Simulation summary

At the RPBE//rev-vdW-DF2 level, the reaction Hf(MeCp)(NH3)* → Hf(MeCp)(NH2)* + H* on Hf/N-terminated HfN(100) (remark: the barrier may be too low, as DFT didn't follow the whole path) shows a transition-state energy relative to the adsorbed reactant of 0.45 eV.
According to rev-vdW-DF2, the reaction CO2* → CO* + O* on Al-terminated D023-ZrAl3(110) (remark: this method missed its lab check) has a transition-state energy relative to the adsorbed reactant of 0.18 eV and an apparent activation energy relative to the gas-phase reactant of -0.84 eV.